{"compound": "Ir (iridium)", "space_group": "No. 225", "system": "molybdenum impurity atom on the (111) facet, Mo adatom attached to the close-packed B-type step (triangular microfacet) of unreconstructed vicinal (332), terrace width 12.5 Å, one Mo per 8.1 Å of step", "method": "GGA-PBEsol", "μ(Mo) [μB]": 0.0}